| Formula | Space group | Case | Method | Remark | Result |
|---|---|---|---|---|---|
| La5YIn6 | C2/m | neutral La vacancy (site 1 of 3), 24-atom cell, from the pure elements | hybrid DFT (HSE06) | doubtful: it includes the strain energy of another functional's geometry | formation energy E_f 2.01 eV |
| Hf₄FeCu₃ | No. 47 | Cd at the Cu position (Cd_Cu) (next to 4 Cu, 2 Fe and 8 Hf), 1 of 12 replaced | DFT (r2SCAN) | doubtful: the cells may differ in a second way, such as a distortion that only some of them made, so their differences needn't come from the stated change | lattice parameter a 3.117 Å; unit-cell parameter b 4.537 Å; c-axis lattice parameter 9.381 Å; average bond length at the dopant site (14 nearest neighbors) 3.004 Å |
| Mo₃Co | No. 223 | - | DFT (PBEsol) | - | cell volume per atom 14.1 Å3/atom |
| MoIr₅(010) surface | No. 12 | 7.7 Å slab | r2SCAN+D3(BJ)-ATM | - | work function 5.23 eV |